[r2SCAN] Ni2Pt2Cu (Immm): density of states at the Fermi energy = 0.82 per eV per atom
[r2SCAN] HfNb3Sn2C2 (P3m1, No. 156): density of states at the Fermi energy = 0.51 per eV per atom